Measurements on SiC (phase not stated) find a work function of 3.5 eV (thermionic emission). When the (100) surface plane of orthorhombic silicon carbide (space group Ama2, no. 40) (7.2 Å film) is calculated with r2SCAN meta-GGA, the work function φ is 4.71 eV.

We ran DFT (PBEsol) on the (010) surface plane of monoclinic SnSi<sub>3</sub>CGe<sub>3</sub> (space group Cm, no. 8) (5.7 Å film) and found that its work function φ is 4.81 eV.

Experiment gives the (11-20) surface of Re (P63/mmc) a work function of 5.08 eV (single crystal, (11-20) face, clean surface, field emission). We ran DFT (PBE) on the (11-20) surface plane of hcp rhenium (space group P6<sub>3</sub>/mmc, no. 194) (9.7 Å film) and found that its work function φ is 4.39 eV.

We ran DFT (PBEsol) on a (001) film of BaPtSi (about 10 Å thick (on the ordered crystal's own axes), with Ga for the outermost Pt) and found that its work function φ is 3.09 eV.

When the (11-20) surface plane of trigonal Li<sub>5</sub>In<sub>4</sub> (space group P-3m1, no. 164) (4.7 Å film) is calculated with DFT (PBEsol), the work function φ is 3.27 eV.

We ran vdW-DF on the (110) surface plane of orthorhombic OsRuB<sub>4</sub> (space group Pmm2, no. 25) (7.3 Å film) and found that its work function φ is 5.33 eV.

When the (110) surface plane of tetragonal YSc<sub>4</sub>N<sub>5</sub> (space group I4/mmm, no. 139) (9.1 Å film) is calculated with PW91 (remark: doubtful), the work function φ is 3.03 eV.

We ran DFT (PBE) on the (11-20) surface plane of hexagonal AgCuAl<sub>2</sub> (space group P-6m2, no. 187) (8.5 Å film) and found that its work function φ is 4.13 eV.

When the (010) surface plane of monoclinic ordered Hf<sub>0.5</sub>Zr<sub>0.5</sub>N (space group C2/m, no. 12) (7.9 Å film) is calculated with DFT (PBE), the work function φ is 3.86 eV.

We ran DFT (PBE) on a (110) film of AuInSn<sub>2</sub> (about 7 Å thick (on the ordered crystal's own axes), with Cu for the outermost In) and found that its work function φ is 4.35 eV.

When FeB (Pnma) is measured, the work function is 3.6 eV. When the (001) surface of β-FeB (space group Pnma) (6.0 Å film) is calculated with DFT (PBE), the work function φ is 4.67 eV.

We ran DFT (PBE) on a sheet of tetragonal PtCdSb<sub>3</sub> (space group I4mm, no. 107) (3 layers) (remark: doubtful) and found that its work function φ is 4.35 eV.